We ran r2SCAN+rVV10 with HSE06 band edges on a native Se interstitial (Seᵢ) in PtTeSe₄ in C2/m (remark: further charges may be stable) and found that its (2-/0) level relative to the valence band maximum is 0.10 eV and its (2-/0) level's depth below the conduction band minimum is 0.32 eV.
When Se on Tl's site in Tl3BSe3 in P21/m (site 4f at 0.27 0.56 0.67, in the growth that favours it most) is calculated with r2SCAN+rVV10 with HSE06 band edges (remark: further charges may be stable), the energy of formation for net charge +1 with the electron chemical potential at the VBM is 0.90 eV and the energy of formation for net charge 0 with the electron chemical potential at the VBM is 2.13 eV.
We ran r2SCAN+U on a BaMgMnF₇(121̄) slab in P2₁/c (half a layer of F termination above half a layer of F and F) and found that its on-site magnetic moment μ of the outermost Mn atoms is 3.18 μ_B.
We ran HSE on a C–Ga defect pair (CSi–GaSi) in 4H-carborundum in P6₃mc and found that its (-/0) level relative to the valence band maximum is 0.45 eV and its (-/0) level's depth below the conduction band minimum is 2.69 eV.
When a Ba₂La₂ZnW₂O₁₂(101̄7) slab in R3̄ (O termination above O, O and O) is calculated with r²SCAN, the outward relaxation of surface O atoms relative to the slab center is 0.15 Å.
We ran r²SCAN on a random alloy of Si0.373Ge0.627 in Fd-3m and found that its cell volume per atom is 22 Å3/atom.
We ran r²SCAN on PbFCl-type PrOCl in P4/nmm (remark: 4f levels left out) and found that its energy above the convex hull is 0.0 meV atom⁻¹ and its D_calc is 5.57 g/cm³.
We ran r²SCAN on a BiSc₆S₄(001) slab in Cmcm (half a layer of Sc termination above S, Sc, S and Sc) and found that its outward relaxation of surface Sc atoms relative to the slab center is -0.34 Å.